Calculated properties

compound & case & method & remark & result \\
\hline
thermal atomic layer deposition of NiSi on the Ni/Si-terminated NiSi(010) surface (axes b < a < c) using Ni(CO)$_4$ followed by SiH$_3$N(CH$_3$)$_2$ & doses: 10 Pa for 2 s then 100 Pa for 10 s, with 5 s purges & a mean-field microkinetic model on rev-vdW-DF2 (worse than guessing on published processes) & this model missed its lab check; growth from the precursor alone may be false; the model has no sink for the precursor's carbon, so any that stays limits growth; saturation is unsure, as dense layers rebuild the surface; unlimited, CVD-like growth from an endless supply of gas, off the film's composition, with solid C favoured & net Ni growth per cycle at 400 °C 1.0 atoms/nm²; net Si growth per cycle at 400 °C 2.0 atoms/nm² \\
Ni(tmeda)Cl$_2$ plus NH$_3$ thermal ALD route to Ni on Ni(111), precursor dosed first & doses: 10 Pa for 2 s then 100 Pa for 10 s, with 5 s purges, tmeda: tetramethylethylenediamine & a mean-field microkinetic model on optB88-vdW//rev-vdW-DF2 (worse than guessing on published processes) & this model missed its lab check; depends on steps whose barriers are unknown; the model has no sink for the precursor's carbon, so any that stays limits growth; saturation is unsure, as dense layers rebuild the surface; self-limited growth & net Ni growth per cycle at 300 °C 0.35 atoms/nm²; net Ni growth per cycle at 400 °C 1.5 atoms/nm² \\